Simulation summary

We ran rev-vdW-DF2 on orthorhombic SnI₂ (tin diiodide) (space group Pmmn, #59) and found that its cell volume per atom is 41.5 Å³ per atom. We ran r2SCAN+rVV10 on monoclinic BrCl (bromine chloride) (space group C2/m, #12) and found that its cell volume per atom is 28.2 Å³ per atom. When orthorhombic potassium rhodium phosphide K₂RhP₂ (space group Cmcm, #63) is calculated with r2SCAN+rVV10, the maximum plasma energy ħω_p is 3.69 eV and the maximum-to-median ratio of the three principal plasma frequencies is 3.9. When NaBa2LuF8 (space group Cm) is calculated with r²SCAN, the crystallographic density Dx is 4.95 g/cm³ and the E_coh per atom is 5.35 eV/atom. When trigonal NiSbTe (space group P3m1, #156) is calculated with r2SCAN+rVV10, the solar absorptivity of a planar surface is 37 %, the negative of the ratio of the real to the imaginary part of the permittivity at 633 nm is 0.17, the spectral reflectance at 633 nm is 63 %, the daylight transmittance at a film thickness of 10 nm is 18 %, the reflectance contrast between polarisations at 633 nm is 5 points and the average interband ε2 from 800 to 2500 nm is 26.1. When triclinic Rb₃LuGe₃O₉ (space group P1, #1) is calculated with r²SCAN, the ΔHf is -2.26 eV/atom. When orthorhombic CuPS (space group C222₁, #20) is calculated with r²SCAN, the cell volume per atom is 17.2 Å³ per atom. We ran rev-vdW-DF2 on hexagonal HfBr₃ (hafnium tribromide) (space group P6₃/mcm, #193) and found that its ΔHf is -1.31 eV/atom.